| Formula | Space group | Case | Method | Remark | Result |
|---|---|---|---|---|---|
| amorphous In-Ga-Zn oxide (In:Ga:Zn = 4:2:3) | - | O atom (bonded to 3 In and 1 Ga; 2.78 Å from the defect) at an O vacancy holding two H (charge +2; as one H on metal and a hydroxyl; the missing O was bonded to 3 In and 1 Zn; nearest metals In at 2.0 Å, Zn at 2.1 Å, In at 2.3 Å, In at 2.7 Å and Ga at 3.1 Å) | r2SCAN meta-GGA | such values missed their lab check; a learned potential made the glass | ¹⁷O quadrupolar coupling constant C_Q 2.20 MHz; asymmetry ηQ of the quadrupole coupling tensor 0.73 |
| gaseous SnMeF2 | - | name: difluoro(methyl)tin | ωB97M-V without VV10//ωB97X-D3(BJ) | - | dipole moment μ 4.14 D |
| clean Ru(0001) | - | reaction Ru(EtCp)2 → C14H17Ru* + H* (by C-H scission; Ru(EtCp)2 = bis(ethylcyclopentadienyl)ruthenium) at a full inhibitor layer of benzaldehyde (bound by benzaldehyde → C7H5O* + ½ H2; 2.5 per nm²), 10 Pa gas pressure, 1.57 nm² cell | transition-state theory on rev-vdW-DF2//r2SCAN+rVV10 | not checked against measurements; assumes that the H is carried off; the inhibitors move aside, over an unknown barrier; with estimated vibrations | log10 of the net rate per site in s⁻¹ at 150 °C, ignoring competing reactions -13.6; log10 of the net rate per site in s⁻¹ at 250 °C, ignoring competing reactions -11.3; log10 of the net rate per site in s⁻¹ at 350 °C, ignoring competing reactions -9.7 |
| BH2F adsorbed on Mo(111) | - | - | r2SCAN+rVV10//rev-vdW-DF2 | the same calculation in rev-vdW-DF2 missed its lab check on binding energies | adsorption free energy in the harmonic approximation at 200 °C and 10 Pa -1.03 eV; adsorption free energy in the harmonic approximation at 300 °C and 10 Pa -0.77 eV; adsorption free energy in the harmonic approximation at 400 °C and 10 Pa -0.52 eV |
| hydroxylated α-Al2O3(0001), with 5.1 terminal OH and 5.1 bridging OH per nm² | - | reaction O-H* + Hf(NEtMe)4 → O-Hf(NEtMe)3* + HNEtMe (first ligand exchange), 1.37 nm² supercell | rev-vdW-DF2//r2SCAN+rVV10 | r2SCAN+rVV10 missed its lab check on barriers; no saddle was found; the barrier from the intact adsorbed state is unknown | Ea,overall incl. desorption (largest energy increase from any state to a later one) 0.40 eV |
| interstitial H in amorphous In-Ga-Zn-O with an In:Ga:Zn atomic ratio of 1:2:1 | - | sample mean | DD-PBE0 | a learned potential made the glass; not checked against measurements | (+1/-1) CTL below the CBM (minimum-energy site for each charge, hydridic H only at -1) -0.20 eV; depth of the thermodynamic transition level ε(+1/-1) below the CBM, using the most stable site for each charge 0.00 eV |
| indium gallium oxide (amorphous, 3 In per 1 Ga) | - | Ga atom (bonded to 4 O; 3.19 Å from the defect) at interstitial H (charge -1; as a hydroxyl; nearest metals In at 2.5 Å, In at 2.5 Å, In at 2.8 Å, In at 3.0 Å and In at 3.1 Å) | LAK on r2SCAN geometries | such values missed their lab check; a learned potential made the glass; it may ionize in a larger cell; metals trap two of the electrons, and in HSE06 such forms are almost never as stable as charge +1; includes a lasting rearrangement of the glass; the sign means little, as η is near 1 | ⁷¹Ga NMR quadrupolar coupling parameter C_Q 18.0 MHz |
| gaseous PtH(OH)(PF3)3 | - | - | ωB97X-D3(BJ) | a species has a lower, rearranged form | μ 1.95 D |
| (10-10) 180° domain wall in wurtzite Ga0.630Sc0.370N | - | IDB* (zigzag) domain wall, one random supercell of 216 sites, no configurational averaging | r2SCAN+rVV10 | not checked against measurements | DW energy 200 mJ/m²; average domain wall migration barrier per unit area for a one-step advance of a flat wall 307 mJ/m² |
| amorphous In-Ga-Zn-O (In:Ga:Zn = 10:1:1) | - | In atom (bonded to 6 O; 3.38 Å from the defect) at an O vacancy (charge +2; the missing O was bonded to 2 In and 1 Zn; nearest metals In at 2.1 Å, Zn at 2.2 Å, In at 2.6 Å, In at 3.3 Å and In at 3.4 Å) | LAK on r2SCAN geometries | such values missed their lab check, which had only other elements; a learned potential made the glass | ¹¹⁵In quadrupolar coupling constant C_Q -269 MHz |
| rearranged amorphous Si3N4 with NH2 and NH groups | - | one impact of a neutral 15 eV Ar atom, incident along the normal, aimed at a point 0.1 Å from the highest Si atom, on a line that passes 0.60 Å from H 0.7 Å above the top and 0.66 Å from N at the top, slab at 0 K, depths below the host's highest atom, negative above it | r2SCAN molecular dynamics | the total energy wasn't well conserved; one trajectory, not a mean; a learned potential made the glass | projectile KE after 1.3 fs 15.01 eV; projectile KE after 8.8 fs 14.95 eV; projectile KE after 16.3 fs 14.13 eV; projectile KE after 24.8 fs 10.01 eV; projectile KE after 29 fs 7.22 eV; projectile KE after 36.1 fs 4.32 eV |
| Bi adatom on free-standing graphene with a divacancy having 4 edge C atoms substituted by N | - | initial adsorption site, periodic layer of 70 atoms per supercell | r2SCAN+rVV10 | - | E_vac − EF on the atom's side 3.33 eV |
| the reaction Al(CH3)* → Al* + CH3* on Al/Sc-terminated Al3Sc(111) precovered with 9.5 C per nm² | - | 1.16 nm² cell | RPBE//rev-vdW-DF2 | the surface itself rearranges; the layer rearranges into a lower form than its reference; an adsorbed state may be short-lived; the layer has a lower arrangement that the search missed; the barrier may be far too high, as the path may not begin at the reactant's lowest pose; may include a further rebuilding of the surface; the products may have a lower form, or attract; the top lies below the separated reactants or products | reverse reaction barrier with respect to separately adsorbed products -0.42 eV |
| otherwise clean Si(001)-2×1 | - | reaction CH2* → CH* + H* (decomposition of an adsorbed fragment; the group's H moves to a surface Si atom that is two bonds from its site) bridging the two atoms of one dimer (Si and Si), 2.36 nm² cell | RPBE//r2SCAN+rVV10 | not checked against measurements | net energy change on reaction, ΔE 0.67 eV |
| a-HfO2 with a surface OH coverage of 6.7 per nm² | - | reaction O-H* + Hf(NMe2)4 → O-Hf(NMe2)3* + HNMe2 (Hf(NMe2)4 = tetrakis(dimethylamido)hafnium) at a full inhibitor layer of pyrrole (bound by pyrrole + OH* → C4H4N* + H2O; 3.3 per nm²), less one molecule per cell,, 10 Pa gas pressure, 1.19 nm² cell | transition-state theory on ωB97M-V//r2SCAN+rVV10 | not checked against measurements; from a constrained structure, not a true saddle; one patch of a glass that a learned potential made; the top may be a constrained point on the way into the layer; with estimated vibrations | Arrhenius activation energy of the reaction from the adsorbed state at 250 °C 0.26 eV; common logarithm of the forward reaction rate coefficient (per second, from the adsorbed state) at 250 °C 5.0; log kb (base 10, backward reaction, s⁻¹) at 250 °C -2.2; lg of the reactive collision probability at the surface at 250 °C -2.0 |
| otherwise clean Si(001)-2×1, with its top layer of Ge | - | reaction GeH2* → Ge* + H2(g) (elimination from an adsorbed fragment; the group's H leaves with one of its own H atoms) bridging neighbouring atoms of two dimers in one row (Ge and Ge), 2.36 nm² cell | r2SCAN+rVV10 | other bonds change too; the surface rearranged as it relaxed | TS distance between the two H atoms that become bonded 1.06 Å; transition-state interatomic distance of the Ge–H bond broken in the reaction, smaller of two values 1.70 Å; R(Ge-H) in the transition-state geometry, longer of the two bonds broken 1.78 Å; lower bound on the TS imaginary frequency 940 cm⁻¹ |
| tantalum(III) nitride | Fm-3m | randomly located tantalum vacancy defects (V_Ta), 12% of Ta sites, equivalent to 5.8 per 100 total lattice sites | r2SCAN on PBEsol geometries | the perfect host distorts too | g(EF), electronic density of states per atom at the Fermi level 0.27 states/(eV atom) |
| amorphous In-Ga-Zn-O (In:Ga:Zn = 3:1:1) | - | O atom (bonded to 3 In and 1 Ga at 1.98 to 2.18 Å), melt-quench model no. 4, without defects | r2SCAN meta-GGA | such values missed their lab check; a learned potential made the glass | ¹⁷O quadrupolar coupling constant C_Q 1.74 MHz; asymmetry ηQ of the quadrupole coupling tensor 0.50 |
| one oxygen atom introduced into the amorphous TiN structure | - | in one cell, at the highest saddle of the easiest endless path, with nearby atoms Ti 1.90, Ti 1.95, Ti 1.97, Ti 2.13 Å away, without zero-point energy | r2SCAN meta-GGA | not checked against measurements; a most stable site has a host atom moved to another place, and a lower one may have been missed; for H in metallic glasses such barriers are mostly above the measured ones; a learned potential made the glass | activation energy for diffusion 3.47 eV |
| gaseous GeHMe | - | name: hydrido(methyl)germanium | binary-encounter-Bethe (BEB) theory on Hartree-Fock orbitals with an ωB97M-V threshold | not checked against measurements | peak total electron-impact ionisation cross-section 7.50 Å²; electron energy at the peak of the ionisation cross section 59 eV |
| amorphous In-Ga-Zn-O (In:Ga:Zn = 2:2:1) | - | O atom (bonded to 1 In, 1 Ga and 1 Zn at 1.80 to 2.08 Å), melt-quench model no. 8, without defects | r2SCAN with semicore states | such values missed their lab check; a learned potential made the glass | ¹⁷O quadrupolar coupling constant C_Q 5.09 MHz |
| δ-titanium(III) nitride | - | cell and coordinates from the r²SCAN meta-GGA | PBEsol + Boltzmann transport with a constant mean free path | not checked against measurements | transverse orbital magnetoresistance Δρ/ρ at Bλ = 100 T nm (averaged over three axes) 0.24 %; transverse orbital magnetoresistance Δρ/ρ at Bλ = 1000 T nm (averaged over three axes) 8.0 %; orbital Δρ∥/ρ0 averaged over three axes at Bℓ = 100 T·nm 0.10 %; orbital Δρ∥/ρ0 averaged over three axes at Bℓ = 1000 T·nm 2.1 % |
| substrate-free 1L-GaTe with one adsorbed Te atom | - | - | rev-vdW-DF2 | not checked against measurements | binding energy of the free neutral atom to the sheet (positive if bound) 1.32 eV |
| decomposition step of surface-bound cyclic CCCH2CH2CHCHCHCH2 to cyclic CCCH2CH2CCHCHCH2 plus adsorbed H on Rh(211) | - | - | harmonic transition-state theory on r2SCAN+rVV10//rev-vdW-DF2 | the same calculation in rev-vdW-DF2 missed its lab check on barriers; the slab's lower magnetic state isn't used | 200 °C forward rate constant, log10(k/s⁻¹) 6.2; 300 °C forward rate constant, log10(k/s⁻¹) 7.5; 400 °C forward rate constant, log10(k/s⁻¹) 8.3; common logarithm of the rate constant of the back reaction in s⁻¹ per site, at 300 °C and unit coverages 7.9 |
| indium monophosphide | F-43m | substitutional Ti on the In site at the (111) intrinsic stacking fault, charge state +1, relative to its bulk site on the lower-energy side of the polar fault | HSE06 on r2SCAN geometries (VASP) | not checked against measurements; uncertain by about 0.005 eV from the potential step across the fault | E_seg (hexagonal stacking, 0.4 Å from the fault midplane toward the cation face) -0.028 eV; relative energy of the site in a hexagonally stacked layer 3.0 Å from the fault centre towards the anion-terminated face -0.010 eV |
| added Al atom in a-SiBCN (8% H) | - | EF halfway between the valence and conduction band edges | r2SCAN+rVV10 on r2SCAN geometries | not checked against measurements; the glass is a bond-switching model; the guest binds to a flaw of the glass in some cells | thermodynamically stable charge state 1 e |
| tetragonal (P42/nmc) ZrO2 with Ca on 3.12% of the cation sites and compensating vacancies on 1.56% of the O sites | - | clamped to the polar phase's (111) plane at +3% biaxial strain, in its own lowest orientation, one quasi-random Zr31CaO63 cell | r2SCAN+rVV10 | the tetragonal cell is distorted, and is tetragonal only on average | Z*(Ca), mean 2.55 e; Z*(Zr), mean 5.33 e; Z*(O), mean -2.66 e |
| clean W(110) | - | reaction [C2H3O2]* + WCl5 → Cl* + [C2H3O2]WCl4* at a full inhibitor layer of acetic acid (bound by AcOH → C2H3O2* + ½ H2; 7.4 per nm²), 10 Pa gas pressure, 1.48 nm² cell | transition-state theory on rev-vdW-DF2//r2SCAN+rVV10 | not checked against measurements; from a constrained structure, not a true saddle; with estimated vibrations | lg of the reactive collision probability at the surface at 400 °C -29.5 |
| LiF(100) | - | reaction Li* + F* + SiI4(g) → Li vacancy + LiI(g) + SiFI3(g) at a top Li atom (originally bonded to 5 F), 1.18 nm² cell | HSE06-D3(BJ)//r2SCAN+rVV10 | r2SCAN+rVV10 missed its lab check on which materials etch | overall reaction energy per atom removed 3.27 eV |
| gas-phase reaction Al(Me-amd)Cl2 → Al(CH3)Cl2 + CH3NCNCH3 | - | Me-amd: N,N'-dimethylacetamidinate | ωB97M-V//PBE0-D3(BJ) in PySCF | this method missed its lab check on main-group barriers; the saddle lies below the separated products; a bond opens before this saddle, over an unknown barrier | activation enthalpy ΔH‡ at 298 K, one step 257.2 kJ mol⁻¹ |
| ruthenium monoaluminide | Pm-3m | Li diffusion by exchange with a vacancy, on the Ru sublattice, in a pair with one Ru vacancy | optB86b-vdW on r2SCAN geometries | not checked against measurements; an upper bound; activation energies built on it missed their lab check | barrier to long-range 3D migration 2.24 eV; peak energy of the highest impurity–vacancy exchange step, measured from the most strongly bound impurity–vacancy pair 1.14 eV |
| the aqueous cleavage of the Si-O bond of Si(OH)F2-OSiH3 (a cluster model of SiO2) by water | - | 3 further explicit waters, in pure water, associative path | B3LYP-D4/C-PCM | this method missed its lab check | free energy difference at 25 °C between the two points that fix the ωB97M-V barrier (upper minus lower) 44.6 kJ mol⁻¹ |